Simulation summary

Compound; Case; Method; Remark; Polar angle of the tail axis measured from the substrate normal [deg]
bare tetragonal SrTiO3(001), TiO2-ended; ordered monolayer of the thiol C10H5F17S (R-SH → RS* + H*, R = 1H,1H,2H,2H-perfluorodecyl, H* on a surface anion), 3.3 molecules/nm², 1 per cell; rev-vdW-DF2; "this kind of calculation missed its lab check; such tilts were far too large"; 39
bare ZrN(100); ordered monolayer of the amine C12H27N (R-NH2 → RNH2*, R = dodecyl), 3.18 molecules per nm², 1 per cell; rev-vdW-DF2; "this kind of calculation missed its lab check; such tilts were far too large"; 58
pristine (111) facet of Al; ordered monolayer of the alcohol C10H5F17O (R-OH → RO* + ½ H2, R = 1H,1H,2H,2H-perfluorodecyl), 2.42 molecules/nm², 1 per cell; rev-vdW-DF2; "this kind of calculation missed its lab check; such tilts were far too large"; 56
bare (101)-oriented anatase TiO₂ substrate; ordered monolayer of the phosphonic acid C11H26NO3P (R-PO(OH)2 → RPO3H* + H*, R = 11-aminoundecyl, H* on a surface anion), 2.58 molecules/nm², 1 per cell; rev-vdW-DF2; "this kind of calculation missed its lab check; such tilts were far too large"; 64
bare Au(111); ordered monolayer of the phosphonic acid C6H6F9O3P (R-PO(OH)2 → RPO3H* + ½ H2, R = 1H,1H,2H,2H-perfluorohexyl), 3.43 molecules per nm², 1 per cell; rev-vdW-DF2; "this kind of calculation missed its lab check; such tilts were far too large; without the herringbone reconstruction"; 41
pristine (111) facet of Pt; ordered monolayer of the amine C8H19N (R-NH2 → RNH2*, R = octyl), 3.75 molecules/nm², 1 per cell; rev-vdW-DF2; "this kind of calculation missed its lab check; such tilts were far too large"; 50
uncoated beta-Ga₂O₃(010); ordered monolayer of the alcohol C4H10O (R-OH → RO* + H*, R = butyl, H* on a surface anion), 1.46 molecules/nm², 1 per cell; rev-vdW-DF2; "this kind of calculation missed its lab check; such tilts were far too large; includes a rearrangement of the surface"; 75
bare rutile SnO2(110); ordered monolayer of the carboxylic acid C7HF5O2 (R-COOH → RCOO* + H*, R = pentafluorophenyl, H* on a surface anion), 2.33 molecules per nm², 1 per cell; rev-vdW-DF2; "this kind of calculation missed its lab check; sensitive to the slab's thickness; such tilts were far too large"; 6